PET-OMAD-S (machine-learned potential) predicts that Cd2Zn6S7Se (P3m1) has a volume of 20.9 Å³ per atom.
LDA gives an ultrathin sheet of HgGeSe3 a density of states N(E) averaged over approximately E_F ± 0.2 eV of 0.517 states/eV per atom.
PBE+D3(BJ) gives Hf2ZrS6 (C2/m) (-0.5% isotropic strain within the (001) plane) a volume of 21.4 Å³ per atom.
PBEsol predicts that Si2CGe (I-42d) has a directional harmonic mean hole mass ⟨1/m_h*⟩⁻¹ of 0.840 mₑ.
HSE03 predicts that a sheet of MoSSe has an IP of 5.88 eV.
PBEsol predicts that GeMoO5 (Pmn21) (+3% uniaxial strain along [010], other dimensions held) has an avg. NN distance r_NN of 1.842 Å, a minimum distance from Ge to its nearest neighbors of 1.879 Å and a maximum first-shell Ge–neighbour separation r_max of 2.177 Å.
HSE06 predicts that SiSn (P6_3mc) has a calculated min. direct gap of 0.780 eV.
PBE predicts that Ta2WCrN2 (P4mm) has an E_f of -0.75 eV/atom.
LDA predicts that MgSn7O8 (I4mm) (remark: doubtful: it includes the strain energy of another functional's geometry) has an E_f of -1.73 eV/atom.
SCAN predicts that SnMoS4 (P2/m) (remark: doubtful: it includes the strain energy of another functional's geometry) has an E_f of -0.45 eV/atom.
r2SCAN gives V2Se5 (Pbam) (at 3 GPa) a calculated band-gap energy of 0.00 eV.
HSE06@PBE predicts that Cd2TeSe (P-4m2) (-3.6% biaxial strain in the (110) plane, other dimensions held) has a calculated band-gap energy of 1.27 eV.